Simulation summary

HSE06 on r2SCAN geometries gives an O atom (neighbours Ga at 1.81 Å (which has 4 O), In at 2.14 Å (5 O), In at 2.60 Å (6 O); 2.55 Å from the defect) at interstitial H (charge -1; as H on metal; nearest metals Ga at 1.6 Å, In at 2.1 Å, In at 2.7 Å, Zn at 3.3 Å and In at 3.4 Å) in a-InGaZnO₄ (remark: such values missed their lab check; a learned potential made the glass; usually not the lowest form at this charge) an oxygen-17 quadrupolar coupling C_Q of 4.70 MHz and a ηQ of 0.75.